* Cs3RbNp2Se6 (cesium rubidium neptunium selenide) (space group C2/m): r²SCAN+rVV10 magnetic moment per atom 0.00 μB/atom
* CsEuZnO3 (space group Cmcm): r²SCAN magnetic moment per atom 1.00 μB/atom
* NbV2Fe3 intermetallic (space group P4/mmm): r²SCAN spectral position of the reflectivity minimum 530 nm, reflectance at the dip 49 %
* Mn2O5P (space group C2/c): r²SCAN+U shifted to the HSE06 gap refractive index for 589 nm light polarised at an angle of 9° to the b-axis 1.92, refractive index at 589 nm in a direction 49° from the a axis 2.24, RI at 589 nm (17° from the c axis) 3.67
* CsPdGaF6 (space group P312): r²SCAN shifted to the HSE06 gap lowest photon energy with direct absorption coefficient α_dir ≥ 1 μm⁻¹ 4.27 eV, theoretical energy difference ΔE (absorption onset minus band gap) 0.05 eV, lowest photon energy with direct absorption coefficient α_dir ≥ 10 μm⁻¹ 6.52 eV, direct absorption coefficient at 589 nm 0.00 per μm, ideal PCE at 0.5 μm absorber thickness (direct transitions only) 0.0 %
* Cs4PdP2S8 (space group P-1): r²SCAN+rVV10 elastic constant C45 0.5 GPa, elastic constant C46 -0.2 GPa, elastic constant C56 -1.7 GPa
* CaFeInO4 (space group Cmcm): r²SCAN+U elastic constant C44 12.0 GPa, elastic constant C55 17.1 GPa, elastic constant C66 24.3 GPa
* Ca2EuI6 (calcium europium iodide) (space group C2/m): r²SCAN+rVV10 shifted to the HSE06 gap refractive index in the long-wavelength limit 1.85, optical dielectric constant 3.42, index of refraction n for 589 nm light 1.89, static electronic birefringence 0.032, birefringence at a wavelength of 589 nm 0.043, Abbe number (νd) 25
* ClINb2Se2 (space group Imm2): r²SCAN+rVV10 minimum niobium–selenium bond distance d_min 2.50 Å, minimum niobium–chlorine bond distance d_min 2.71 Å, minimum niobium–iodine bond distance d_min 3.00 Å
* FI2InV (space group P4/mmm): r²SCAN+U+rVV10 mean Bader charge on indium atoms 0.67 e, mean Bader charge on vanadium atoms 1.44 e, mean Bader charge on iodine atoms -0.64 e, mean Bader charge on fluorine atoms -0.83 e
* Cu2SnTe3 (space group Imm2): r²SCAN+rVV10 elastic constant C44 32.4 GPa, elastic constant C55 31.5 GPa, elastic constant C66 14.9 GPa
* Sr2Pt2Cu intermetallic (space group Immm): r²SCAN spectral position of the reflectivity minimum 430 nm, reflectance at the dip 39 %
* C8H15NO2 (space group P-1): HSE theoretical direct band gap 6.80 eV, theoretical band gap with SOC 6.75 eV
* ScCuP2 (scandium copper phosphide) (space group Fmm2): r²SCAN imaginary part of the interband dielectric function at 3 eV 17, imaginary part of the interband dielectric function at 5 eV 10
* Y3SiN (space group Cmcm): r²SCAN Y 4d partial density of states at the Fermi level per eV per Y atom 0.72, Si 3p partial density of states at the Fermi level per eV per Si atom 0.23, N 2p partial density of states at the Fermi level per eV per N atom 0.046
* Cs2NaAmF6 (cesium sodium americium fluoride) (space group Fm-3m): r²SCAN principal component of the electric field gradient at the cesium site -0.30 ×10²¹ V/m², (Vxx − Vyy)/Vzz at the Cs site 0.00, magnitude of the Cs quadrupole coupling constant 0.025 MHz, highest nuclear quadrupole resonance frequency of cesium 0.005 MHz, principal component of the electric field gradient at the sodium site -0.071 ×10²¹ V/m², (Vxx − Vyy)/Vzz at the Na site 0.00